DFT results

The reaction Mg-O + H2O → Mg-OH + H-O of one molecule with one Mg-O bond in amorphous MgSiO3 (at one 1.97 Å bond picked for a low transition state and for a low product, with the attacked Mg bonded to 4 O, and the leaving O to 1 Si and 2 Mg at angles of 91° and 141° to the bond) was studied in PBE0-D3(BJ) on r²SCAN+rVV10 geometries (remark: a learned potential made the glass; the attacked bond doesn't fully break), where its computed zone-centre energy gap of the cell at the product geometry equals 6.66 eV.
Within ωB97M-V//ωB97X-D3(BJ), the loss of SH from V(SH)<sub>3</sub> to give V(SH)<sub>2</sub> in the gas phase (remark: not checked against measurements) is found to have a BDE at 0 K of 2.72 eV.
a polar o-phase (Pca21) HfO<sub>2</sub> (011) film with 8 layers of metal ions and vacuum on both sides (polarization along c, chlorine substituted for oxygen 2:1 on both surfaces, 1 O replaced per surface per 37 Å² cell) was studied in r²SCAN on r²SCAN+rVV10 geometries (remark: not checked against measurements; includes the effect of the field from its faces' net charge; it may have no barrier to the lower form; rough, as the bare film leaves this phase; only metastable), where its energy of the exchange reaction between the bare film and HCl, evolving H<sub>2</sub>O, per O replaced by 2 Cl (negative if exothermic) equals -1.439 eV.
Within transition-state theory on ωB97M-V//r²SCAN+rVV10, the ligand transfer F* + SiCl3(CH3) → Cl* + SiFCl2(CH3), which hands Cl to a top Al atom (originally bonded to 3 O and 3 F) on fluorinated α-phase Al<sub>2</sub>O<sub>3</sub>(0001) with 15.3 F per square nanometre (in-plane supercell area: 1.37 nm2) (remark: r2SCAN+rVV10 missed its lab check on barriers; a higher saddle may lie on the way; a surface atom is also pulled from its site) is found to have a log10 of the pseudo-first-order rate constant in s⁻¹ per free site, from the gas at 1 Torr and 150 °C of -31.1, a log10 of the pseudo-first-order rate constant in s⁻¹ per free site, from the gas at 1 Torr and 250 °C of -24.8, a log10 of the pseudo-first-order rate constant in s⁻¹ per free site, from the gas at 1 Torr and 350 °C of -20.6, a log10 k<sub>ads</sub>→TS (s⁻¹) at 150 °C, adsorbed state as reactant of -23.4, a log10 k<sub>ads</sub>→TS (s⁻¹) at 250 °C, adsorbed state as reactant of -16.6 and a log10 k<sub>ads</sub>→TS (s⁻¹) at 350 °C, adsorbed state as reactant of -11.9.
Within scalar-relativistic r²SCAN, the Sr–In pair (neutral atoms, isolated) (most stable electronic state found) is found to have an energy of the HOMO with the atoms 1.3 Å apart of -2.88 eV, an energy of the HOMO with the atoms 1.4 Å apart of -2.81 eV, an energy of the HOMO with the atoms 1.5 Å apart of -2.73 eV, an energy of the HOMO with the atoms 1.6 Å apart of -3.36 eV, an energy of the HOMO with the atoms 1.8 Å apart of -3.35 eV and an energy of the HOMO with the atoms 2 Å apart of -3.38 eV.
the oxidation of the Si-Si bond in the silicon cluster model SiH(SiH<sub>3</sub>)<sub>2</sub>-SiH<sub>3</sub> by aqueous H<sub>2</sub>O<sub>2</sub>/HF (3 extra explicit H2O, preassociated etchant at 1 mol/L, multistep oxidation) was studied in PBE0-D3(BJ)/SMD//B3LYP-D4 (remark: this method missed its lab check), where its ΔG<sub>RC</sub> relative to isolated reactants (T = 25 °C) equals 29.8 kJ/mol, its G<sub>rel</sub> of the 1st TS (Si–O formation with 4-fold H transfer, 25 °C, separated reactants as reference) equals 102.4 kJ/mol, its Gibbs energy of the uncleaved intermediate referenced to infinitely separated reactants at 25 °C equals 97.5 kJ/mol, its free energy of the second transition state (formation of the Si-O bond, cleavage of the Si-Si and O-O bonds and 2 hydrogen transfers) with respect to the isolated reactants at 25 °C equals 112.4 kJ/mol and its ΔG<sub>PC</sub> relative to isolated reactants (T = 25 °C) equals -433.2 kJ/mol.
An O atom (bonded to 1 In, 2 Ga and 1 Zn; 2.68 Å from the defect) at an O vacancy holding one H (charge +1; as H on metal; the missing O was bonded to 1 In, 1 Ga and 1 Zn; nearest metals Zn at 2.0 Å, Ga at 2.0 Å, In at 2.5 Å, Ga at 2.7 Å and Ga at 3.1 Å) in InGaZnO<sub>4</sub> with an amorphous structure was studied in LAK on r²SCAN geometries (remark: such values missed their lab check; a learned potential made the glass), where its C_Q (e²qQ/h) of ¹⁷O equals -1.60 MHz.
Within RPBE//rev-vdW-DF2, the reaction star-C4* → CCC* + C* on Co/Si-terminated CoSi(100) (star-C4: three bare carbon atoms around a fourth) is found to have an activation energy from the adsorbed reactant of 1.48 eV.
Within r²SCAN+rVV10, hexafluoroacetylacetone (enol) adsorbed on amorphous Si2N2O with 1.7 NH2, 3.4 OH and 3.4 NH per nm² (coverage 0.85 per nm², reacted: split into C5HO2F6 (unbound) and H (on N), 1 O-H bond opened) (remark: not checked against measurements; one small patch, and a learned potential made the glass; the surface is metastable, as it has a lower form; other products may be lower) is found to have a reactive adsorption energy relative to the gas-phase molecule (negative = exothermic) of -1.02 eV.
Within r²SCAN ΔSCF on r²SCAN+rVV10 geometries, a surface Ge atom (bonded to 3 Ge, and to O of the adsorbate; 0.7 Å below the adsorbate-free surface's top heavy atom) beside intact adsorbed MeOH on bare Ge(100), with buckled dimers (p(2×2)) (coverage 0.78 per nm²) (remark: a 3p hole stands in for the 3d one) is found to have a binding energy E<sub>b</sub> of the germanium 3d5/2 level with respect to the vacuum level of the surface without adsorbates (calibrated to one measured line) of 34.31 eV, a Ge 3d5/2 binding energy shift relative to the substrate peak of 0.51 eV, a Ge 3d5/2 core-level shift excluding final-state screening, relative to the same line of the substrate of 0.38 eV and a final-state component of the Ge 3d5/2 CLS (referenced to the substrate line) of 0.13 eV.
CH3CH2CH adsorbed on Si-terminated C49-TiSi2(021) (axes a < c < b) was studied in rev-vdW-DF2, where its shortest C–Si bond length between adsorbate and surface equals 1.85 Å, its shortest C–Ti bond length between adsorbate and surface equals 2.23 Å, its r<sub>max</sub>(C–H), adsorbate-internal bonds equals 1.11 Å and its longest C-C bond length in the adsorbate equals 1.53 Å.
Within PBEsol ΔSCF on HSE06 geometries, an N atom (bonded to 4 Ga at 1.89 to 2.05 Å; 4.7 Å from the defect's centre; 1.2 Å into the GaN from the interface at the N face (000-1) of GaN) at an N vacancy (charge +3; 5.9 Å into the GaN from the interface at the N face (000-1) of GaN) in a stack of SiO<sub>2</sub> on the polar planes of GaN (remark: atoms' shifts narrowly missed their lab check; one small model of the interface) is found to have a N 1s ΔBE, final-state part (with defect minus without, same atom) of -0.02 eV.